crystal & space group & case & functional & remark & result \\
\hline
substitutional aluminum on the indium site with additional hydrogen in the vicinity of the amorphous Al$_{2}$O$_{3}$/bixbyite In$_{2}$O$_{3}$(001) interface & - & depth into In$_{2}$O$_{3}$ (bixbyite) from interface 1: 6.6 Å & HSE06 & one site in one model; not checked against measurements & binding energy (positive if bound) relative to interstitial H 7.3 Å into the bixbyite In2O3 (Fermi level at mid-gap of bixbyite In2O3) 0.22 eV; binding energy (positive if bound) relative to interstitial H 7.3 Å into the bixbyite In2O3 (Fermi level at the CBM of bixbyite In2O3) 0.22 eV \\
Al atom inserted into amorphous Si$_{2}$N$_{2}$O & - & E$_{F}$ = E$_{g}$/2 above the VBM & PBEsol on r²SCAN geometries & not checked against measurements; a learned potential made the glass; the guest binds to a flaw of the glass in some cells; this method may prefer other sites & charge state with the lowest formation energy 1 e \\
gas-phase oxygen transfer Rh(acac)(CO) + N2O → RhO(acac)(CO) + N2 & - & acac: acetylacetonate & r²SCAN-D4//ωB97X-D3(BJ) & the same calculation in ωB97M-V missed its lab check on activation energies; spin-contaminated & enthalpic barrier at 298 K from infinitely separated reactants along the singlet reaction path 13.2 kJ/mol \\
diniobium nitride & P$\bar{3}$1m, No. 162 & silicon impurity atoms dissolved, chemical potentials bounded by the elemental phases or spontaneous vacancy formation, competing compounds not considered & RPBE on r²SCAN geometries & not checked against measurements; a lower, disordered structure isn't counted; this route is in doubt & Q$_{int}$ (equilibrium, Nb-rich, from the most stable site) 3.89 eV; Q$_{int}$ (equilibrium, N-rich, from the most stable site) 4.07 eV \\
Sc-doped tetragonal (P42/nmc) HfO$_{2}$ with Sc on 18.8% of cation sites and compensating vacancies on 4.69% of O sites & - & cell and ions relaxed to zero stress, single Hf$_{26}$Sc$_{6}$O$_{61}$ SQS cell & PBEsol & not checked against measurements; the tetragonal cell is distorted, and is tetragonal only on average; nearer to cubic than to tetragonal & average high-frequency dielectric constant ε$_{∞}$ 5.07 \\
amorphous Si$_{3}$N$_{4}$, surface groups: 4.3 NH$_{2}$/nm² + 4.3 NH/nm² & - & reaction N-H* + MoO2Cl2 → N-MoO2Cl* + HCl at a full inhibitor layer of acetic acid (bound by AcOH + NH2* → C2H3O2* + NH3; 4.3 per nm²), lateral cell area: 1.16 nm² & rev-vdW-DF2//r²SCAN+rVV10 & not checked against measurements; its edge-sharing tetrahedra may be unusually reactive; one patch of a glass that a learned potential made; the slab has a lower form & transition-state energy relative to the separated reactants 0.66 eV; ΔE‡ (from the adsorbed state) 1.45 eV; reaction energy to the adsorbed products, relative to the separated reactants -0.06 eV; reaction energy to the fully separated products, referenced to the separated reactants 0.22 eV \\
amorphous SiO$_{2}$ surface bearing 4.1 OH groups per nm² & - & WCl5 adsorbed on a full inhibitor layer of (dimethylamino)trimethylsilane (bound by SiMe3(NMe2) + H* → SiC3H9* + C2H7N; 2.8 per nm²), lateral cell area 1.45 nm², under 10 Pa of gas & transition-state theory on HSE06-D3(BJ)//r²SCAN+rVV10 & not checked against measurements; one patch of a glass that a learned potential made; the slab has a lower form; with estimated vibrations & log10 of the equilibrium fractional coverage by the intact molecule at 400 °C, ignoring reactions -8.4 \\
a free-standing (111) film of 5 cation layers cut from non-polar orthorhombic (Pbcn) HfO2 & - & indexed on a 4.9 × 5.7 × 5.2 Å cell, at +1.5% biaxial strain, bare & r²SCAN+rVV10 & not checked against measurements & cation interlayer distance d_1,2, counted from the surface and averaged over the two sides of the slab 2.985 Å; cation interlayer distance d_2,3, counted from the surface and averaged over the two sides of the slab 2.993 Å \\
Mg/Hf co-doped rocksalt GaN with 8.33% Mg and 8.33% Hf on the cation sites & - & cell and ions relaxed to zero stress, single Ga$_{40}$Mg$_{4}$Hf$_{4}$N$_{48}$ SQS cell & r²SCAN+rVV10 & - & Ga effective coordination number 5.9; mean bond length around Ga 2.114 Å; Hf effective coordination number 5.9; mean bond length around Hf 2.166 Å; Mg effective coordination number 5.9; mean bond length around Mg 2.188 Å \\
reaction Rh(C2H4)2(acac)(g) + 3 Zn(C2H5)2(g) → Rh(s) + 3 Zn(g) + 19/2 C2H4(g) + 2 CO(g) + 7/2 H2(g) & - & acac: acetylacetonate & rev-vdW-DF2 & this method missed its lab check, putting depositions too far uphill & ΔE$_{elec}$ of reaction 9.85 eV; ΔG at 200 °C with each gas at 1 bar -0.50 eV; ΔG at 300 °C with each gas at 1 bar -2.38 eV; ΔG at 400 °C with each gas at 1 bar -4.25 eV \\
cobalt disilicide & Fm$\bar{3}$m, No. 225 & unsupported Ø 1.32 nm nanowire with [110] axial orientation, made, modeled as a periodic Co$_{14}$Si$_{27}$ cell of 41 atoms & PBEsol on rescaled r²SCAN geometries & functionals differ widely on its moments; its moments gain little, and may vanish with more k-points & N(E$_{F}$) 0.492 states/(eV atom) \\
indium gallium zinc oxide & R3m, No. 160 & Ga-site Be (Be$_\text{Ga}$), ordered structure, -1 charge state, defect concentration 1×10²⁰ cm⁻³, electron-phonon scattering neglected & r²SCAN + T-matrix and Boltzmann transport & this method missed its lab check on dopants that give free carriers; the defect's scattering is probably a little low; the real, disordered material conducts heat much less well & mean phonon-defect scattering rate at 0.5 THz (force-constant perturbation only) 0.020 ns⁻¹; mean phonon-defect scattering rate at 1 THz (force-constant perturbation only) 0.26 ns⁻¹; mean phonon-defect scattering rate at 1.5 THz (force-constant perturbation only) 1.4 ns⁻¹; mean phonon-defect scattering rate at 2 THz (force-constant perturbation only) 6.0 ns⁻¹; mean phonon-defect scattering rate at 3 THz (force-constant perturbation only) 47 ns⁻¹; mean phonon-defect scattering rate at 4 THz (force-constant perturbation only) 75 ns⁻¹ \\
w-AlN:Lu with Lu at 8.33% of cation sites & - & σ = 0, monodomain, single SQS configuration, Al$_{44}$Lu$_{4}$N$_{48}$ & r²SCAN & not checked against measurements & C$_{11}$ 367 GPa; C$_{12}$ 139 GPa; C$_{13}$ 115 GPa; C$_{33}$ 330 GPa; C$_{44}$ 113 GPa \\
silicon–bromine bond hydrolysis in SiH$_{3}$-Br by liquid water & - & associative mechanism, in pure water, 3 extra water molecules treated explicitly & PBE0-D3(BJ)/SMD//B3LYP-D4 & this method missed its lab check; rough, as its top isn't a saddle & Gibbs free energy of activation ΔG‡ at 25 °C for the greatest climb from the reactants or any previously reached minimum 19.8 kJ/mol; log10(k$_{Eyring}$/s⁻¹) per bond at 25 °C in pure water 9.3 \\
the gas-phase reaction PdCp(allyl) → PdCp + allyl & - & - & a collision-limit estimate on ωB97M-V//PBE0-D3(BJ) & not checked against measurements; unsure, as CCSD(T) disagrees; a structure keeps a stray imaginary mode & upper bound on log10(k∞/s⁻¹) at 200 °C -10.7; upper bound on log10(k∞/s⁻¹) at 300 °C -5.3; upper bound on log10(k∞/s⁻¹) at 400 °C -1.6 \\
tantalum hemicarbide & P$\bar{3}$m1, No. 164 & tungsten impurity atoms dissolved, chemical potentials bounded by the elemental phases or spontaneous vacancy formation, competing compounds not considered & RPBE on r²SCAN geometries & not checked against measurements & Q$_{int}$ (equilibrium, Ta-rich, from the most stable site) 9.76 eV; Q$_{int}$ (equilibrium, C-rich, from the most stable site) 10.75 eV \\